First-principles data

At the HISS level, Mo on Al's site near the interface of amorphous Al2O3 on monolayer MoS2 (2.3 Å into the amorphous Al2O3 from interface 1, at a site bonded to 4 O) (remark: one site in one model; shallow levels aren't counted; includes a wider rearrangement of the stack) shows a thermodynamically stable charge state for a Fermi energy at the VBM of single-layer MoS₂ of 3 e and a net charge of the most stable defect state when the Fermi level is aligned with the CBM of the MoS₂ monolayer of 1 e.
According to HISS, a Mo vacancy near the interface of amorphous HfO2 on monolayer MoS2 (3.1 Å into the monolayer MoS2 from interface 2, at a site bonded to 6 S) (remark: one site in one model; shallow levels aren't counted; the carrier is trapped on other atoms nearby; a broken-symmetry spin state) has a thermodynamically stable charge state for a Fermi energy at the VBM of single-layer MoS₂ of 4 e and a net charge of the most stable defect state when the Fermi level is aligned with the CBM of the MoS₂ monolayer of -2 e.